DFT results

When Li on Ni's site in B2 NiAl (Pm-3m) is calculated with DFT-PBEsol (remark: not checked against measurements), the formation energy change ΔE_form for a -1.5% hydrostatic change in cell volume is 39 meV, the formation energy change ΔE_form for a +1.5% hydrostatic change in cell volume is -42 meV, the strain-induced change in formation energy, (001) biaxial strain of -2% is 38 meV, the strain-induced change in formation energy, (001) biaxial strain of +2% is -39 meV, the strain-induced shift in formation energy, uniaxial stress along [100], ε = -1% is 5 meV and the strain-induced shift in formation energy, uniaxial stress along [100], ε = +1% is -6 meV.
When Zn at the Ga position in β-Ga2O3 (global-minimum configuration found for each charge state) is calculated with hybrid DFT (HSE06) (remark: the supercell may bias an open shell's anisotropy; not checked against measurements), the formation energy change ΔE_form of the defect in charge state 0 for a -1.5% hydrostatic change in cell volume is 62 meV, the formation energy change ΔE_form of the defect in charge state 0 for a +1.5% hydrostatic change in cell volume is -64 meV, the formation energy at -2% (001) biaxial strain relative to the unstrained crystal, q = 0 is 108 meV, the formation energy relative to the unstrained crystal at -1% strain under [100] uniaxial stress, defect charge 0 is 6 meV and the formation energy relative to the unstrained crystal at +1% strain under [100] uniaxial stress, defect charge 0 is -5 meV.
We ran hybrid DFT (HSE06) on F on O's site next to N on O's site in wurtzite ZnO (P63mc) (in its lowest form at each charge) (remark: not checked against measurements) and found that its hydrostatic strain-induced shift in formation energy for charge state q = +1 at ΔV/V = -1.5%, with EF at the valence band maximum is 94 meV, its hydrostatic strain-induced shift in formation energy for charge state q = +1 at ΔV/V = +1.5%, with EF at the valence band maximum is -94 meV, its formation enthalpy change of the defect in charge state +1 with -2% equibiaxial strain in the (001) plane, Fermi energy at the valence-band edge is 103 meV, its formation enthalpy change of the defect in charge state +1 with +2% equibiaxial strain in the (001) plane, Fermi energy at the valence-band edge is -138 meV, its strain-induced shift in formation energy for the lowest-energy defect orientation, uniaxial stress along [100], -1% strain, q = +1, EF = E_VBM is 3 meV and its strain-induced shift in formation energy for the lowest-energy defect orientation, uniaxial stress along [100], +1% strain, q = +1, EF = E_VBM is -19 meV.
We ran hybrid DFT (HSE06) on Co at the Si position in zincblende SiGe (chemically ordered alloy, most stable configuration at every charge state) (remark: not checked against measurements) and found that its hydrostatic strain-induced shift in formation energy for charge state q = -1 at ΔV/V = -1.5%, with EF at the valence band maximum is 6 meV, its hydrostatic strain-induced shift in formation energy for charge state q = -1 at ΔV/V = +1.5%, with EF at the valence band maximum is -10 meV, its change in defect formation energy at -2% biaxial strain in the (001) plane, most favorable orientation, charge state -1, Fermi level at the VBM is -210 meV, its change in defect formation energy at +2% biaxial strain in the (001) plane, most favorable orientation, charge state -1, Fermi level at the VBM is -340 meV, its strain-induced shift in formation energy for the lowest-energy defect orientation, uniaxial stress along [110], -1% strain, q = -1, EF = E_VBM is -138 meV and its strain-induced shift in formation energy for the lowest-energy defect orientation, uniaxial stress along [110], +1% strain, q = -1, EF = E_VBM is -80 meV.
We ran hybrid DFT (HSE06) on a complex of P at the N position and P at the N position in α-GaN (global-minimum configuration found for each charge state) (remark: not checked against measurements) and found that its hydrostatic strain-induced shift in formation energy for charge state q = +2 at ΔV/V = -1.5%, with EF at the valence band maximum is 506 meV, its hydrostatic strain-induced shift in formation energy for charge state q = +2 at ΔV/V = +1.5%, with EF at the valence band maximum is -496 meV, its formation enthalpy change of the defect in charge state +2 with -2% equibiaxial strain in the (001) plane, Fermi energy at the valence-band edge is 834 meV, its formation enthalpy change of the defect in charge state +2 with +2% equibiaxial strain in the (001) plane, Fermi energy at the valence-band edge is -580 meV, its strain-induced shift in formation energy for the lowest-energy defect orientation, uniaxial stress along [100], -1% strain, q = +2, EF = E_VBM is 46 meV and its strain-induced shift in formation energy for the lowest-energy defect orientation, uniaxial stress along [100], +1% strain, q = +2, EF = E_VBM is -154 meV.
When a vacant Ni site in fluorite-type NiSi2 is calculated with DFT-PBEsol (remark: not checked against measurements), the formation energy change ΔE_form for a -1.5% hydrostatic change in cell volume is -94 meV, the formation energy change ΔE_form for a +1.5% hydrostatic change in cell volume is 83 meV, the strain-induced change in formation energy, (001) biaxial strain of -2% is -106 meV, the strain-induced change in formation energy, (001) biaxial strain of +2% is 66 meV, the strain-induced shift in formation energy, uniaxial stress along [100], ε = -1% is -11 meV and the strain-induced shift in formation energy, uniaxial stress along [100], ε = +1% is 8 meV.
When a vacancy of O next to a vacancy of Zr in monoclinic ZrO2 (P21/c) (in its lowest form at each charge) is calculated with hybrid DFT (HSE06) (remark: not checked against measurements), the hydrostatic strain-induced shift in formation energy for charge state q = -2 at ΔV/V = -1.5%, with EF at the valence band maximum is 72 meV, the hydrostatic strain-induced shift in formation energy for charge state q = -2 at ΔV/V = +1.5%, with EF at the valence band maximum is -57 meV, the formation enthalpy change of the defect in charge state -2 with -2% equibiaxial strain in the (001) plane, Fermi energy at the valence-band edge is 292 meV, the formation enthalpy change of the defect in charge state -2 with +2% equibiaxial strain in the (001) plane, Fermi energy at the valence-band edge is -323 meV, the strain-induced shift in formation energy for charge state q = -2 with EF at the valence band maximum, uniaxial stress along [100], ε = -1% is 84 meV and the strain-induced shift in formation energy for charge state q = -2 with EF at the valence band maximum, uniaxial stress along [100], ε = +1% is -94 meV.
We ran hybrid DFT (HSE06) on Li on Hf's site in monoclinic HfO2 (P21/c) (in its lowest form at each charge) (remark: not checked against measurements) and found that its hydrostatic strain-induced shift in formation energy for charge state q = -3 at ΔV/V = -1.5%, with EF at the valence band maximum is 130 meV, its hydrostatic strain-induced shift in formation energy for charge state q = -3 at ΔV/V = +1.5%, with EF at the valence band maximum is -98 meV, its formation enthalpy change of the defect in charge state -3 with -2% equibiaxial strain in the (001) plane, Fermi energy at the valence-band edge is 369 meV, its formation enthalpy change of the defect in charge state -3 with +2% equibiaxial strain in the (001) plane, Fermi energy at the valence-band edge is -331 meV, its strain-induced shift in formation energy for charge state q = -3 with EF at the valence band maximum, uniaxial stress along [100], ε = -1% is 144 meV and its strain-induced shift in formation energy for charge state q = -3 with EF at the valence band maximum, uniaxial stress along [100], ε = +1% is -147 meV.
We ran hybrid DFT (HSE06) on Cu at the Si position in 4H-SiC (global-minimum configuration found for each charge state) (remark: a doubtful electronic state; not checked against measurements) and found that its hydrostatic strain-induced shift in formation energy for charge state q = -2 at ΔV/V = -1.5%, with EF at the valence band maximum is 104 meV, its hydrostatic strain-induced shift in formation energy for charge state q = -2 at ΔV/V = +1.5%, with EF at the valence band maximum is -104 meV, its formation enthalpy change of the defect in charge state -2 with -2% equibiaxial strain in the (001) plane, Fermi energy at the valence-band edge is 17 meV, its strain-induced shift in formation energy for the lowest-energy defect orientation, uniaxial stress along [100], -1% strain, q = -2, EF = E_VBM is -138 meV and its strain-induced shift in formation energy for the lowest-energy defect orientation, uniaxial stress along [100], +1% strain, q = -2, EF = E_VBM is -155 meV.
We ran DFT-PBEsol on a vacant Zr site in rocksalt ZrN (remark: not checked against measurements) and found that its formation energy change ΔE_form for a -1.5% hydrostatic change in cell volume is -83 meV, its formation energy change ΔE_form for a +1.5% hydrostatic change in cell volume is 71 meV, its strain-induced change in formation energy, (001) biaxial strain of -2% is -247 meV, its strain-induced change in formation energy, (001) biaxial strain of +2% is 90 meV, its strain-induced shift in formation energy, uniaxial stress along [100], ε = -1% is -46 meV and its strain-induced shift in formation energy, uniaxial stress along [100], ε = +1% is 24 meV.
We ran hybrid DFT (HSE06) on an Al self-interstitial in wurtzite AlN (global-minimum configuration found for each charge state) (remark: not checked against measurements) and found that its formation energy change ΔE_form of the defect in charge state 0 for a -1.5% hydrostatic change in cell volume is 385 meV, its formation energy change ΔE_form of the defect in charge state 0 for a +1.5% hydrostatic change in cell volume is -379 meV, its formation energy at -2% (001) biaxial strain relative to the unstrained crystal, q = 0 is 75 meV, its formation energy at +2% (001) biaxial strain relative to the unstrained crystal, q = 0 is -194 meV, its formation enthalpy change of the defect in charge state 0 with uniaxial loading along [100] to -1% strain, preferred orientation is 2 meV and its formation enthalpy change of the defect in charge state 0 with uniaxial loading along [100] to +1% strain, preferred orientation is -65 meV.
We ran hybrid DFT (HSE06) on a complex of a vacant O site and Li at the Zn position in Ga1 In1 O4 Zn1 (P2/m, No. 10) (cation-ordered cell, minimum-energy defect configuration for every charge state) (remark: not checked against measurements) and found that its hydrostatic strain-induced shift in formation energy for charge state q = +1 at ΔV/V = -1.5%, with EF at the valence band maximum is -22 meV, its hydrostatic strain-induced shift in formation energy for charge state q = +1 at ΔV/V = +1.5%, with EF at the valence band maximum is -2 meV, its formation enthalpy change of the defect in charge state +1 with -2% equibiaxial strain in the (001) plane, Fermi energy at the valence-band edge is -16 meV, its formation enthalpy change of the defect in charge state +1 with +2% equibiaxial strain in the (001) plane, Fermi energy at the valence-band edge is -49 meV, its strain-induced shift in formation energy for charge state q = +1 with EF at the valence band maximum, uniaxial stress along [100], ε = -1% is 12 meV and its strain-induced shift in formation energy for charge state q = +1 with EF at the valence band maximum, uniaxial stress along [100], ε = +1% is -18 meV.